Calculated properties

Compound & Case & Theory & Remark & Result \\
\hline
Σ61 (954)[-111] symmetric tilt grain boundary in fcc Rh & - & DFT (PBEsol) & the same calculation in r2SCAN missed its lab check & interfacial energy of the grain boundary 1.508 J/m^2 \\
diamond-cubic germanium & substitutional Se impurity (Se_Ge), charge state q = 0 & HSE06 (partly with r2SCAN force constants) + T-matrix and Boltzmann transport & the same calculation in r2SCAN missed its lab check; rough, as its electronic state depends on the k-points; the force constants are rough & κ_lat(300 K) at a defect concentration of 1×10¹⁷ cm⁻³ 66.4 W/m-K; κL at 300 K with 1 × 10¹⁸ defects/cm³ 65.6 W/m-K; κ_lat(300 K) at a defect concentration of 1×10¹⁹ cm⁻³ 59.4 W/m-K; lattice thermal conductivity at 300 K for a defect concentration of 1 × 10²⁰ cm⁻³ 37.8 W/m-K; lattice thermal conductivity at 300 K for a defect concentration of 1 × 10²¹ cm⁻³ 14.1 W/m-K \\
the gas-phase dissociation SiH2(OiPr) → SiH2 + OiPr & - & B2GP-PLYP-D3(BJ)//ωB97X-D3(BJ) & not checked against measurements & dissociation energy at 0 K 3.89 eV \\
a-InGaZnO4 (cooling rate 270 K/ps) & O atom (bonded to 2 In, 1 Ga and 1 Zn; 3.61 Å from the defect) at interstitial H (charge -1; as a hydroxyl; nearest metals Ga at 2.4 Å, In at 2.5 Å, Zn at 2.6 Å, In at 2.7 Å and Zn at 2.7 Å) & DFT (r2SCAN) & such values missed their lab check; a learned potential made the glass; it may ionize in a larger cell; metals trap two of the electrons, and in HSE06 such forms are almost never as stable as charge +1; includes a lasting rearrangement of the glass & ¹⁷O quadrupolar coupling constant C_Q -1.32 MHz; asymmetry parameter η of the electric field gradient tensor 0.69 \\
reaction Mo((CH3)3CN)2(C2H5)Cl* + H* → Mo((CH3)3CN)2Cl* + C2H6* on Mo(110) & - & harmonic transition-state theory on RPBE//rev-vdW-DF2 & the barrier may be far too high, as the path may not begin at the reactant's lowest pose & 300 °C reverse rate constant per site at unit coverages, log10(k/s⁻¹) -1.6 \\
the gas-phase reaction SiH3(GeH3) → SiH3 + GeH3 & - & r2SCAN-D4//PBE0-D3(BJ) & - & DH_298 (bond dissociation enthalpy) 287.0 kJ/mol \\
α-cristobalite SiO2(101) with 4.9 Q3 silanols (single Si-OH) per nm² & reaction O-AlEt2* → O-Al(CH2CH2)* + C2H6 (hydrogen transfer between ligands; following O-H* + AlEt3 → O-AlEt2* + C2H6; the grafted Al is bonded to one O and one OH of the surface), 1.63 nm² supercell & transition-state theory on r2SCAN+rVV10 & not checked against measurements; a lower path may exist & log10 of the rate constant in s⁻¹ at 100 °C -25.3; log10 of the rate constant in s⁻¹ at 200 °C -17.2; log10 of the rate constant in s⁻¹ at 300 °C -11.9; log10 of the rate constant in s⁻¹ at 400 °C -8.2 \\
CH2CH2I adsorbate on W(110) & - & rev-vdW-DF2 & some starts fell apart, so it may be short-lived & shortest C–W bond length between adsorbate and surface 2.31 angstrom; shortest H–W bond length between adsorbate and surface 2.08 angstrom; shortest I–W bond length between adsorbate and surface 2.80 angstrom; longest intra-adsorbate C-H bond length 1.15 angstrom; carbon–carbon bond length in the adsorbate 1.51 angstrom; C-I bond length of the adsorbed species 2.34 angstrom \\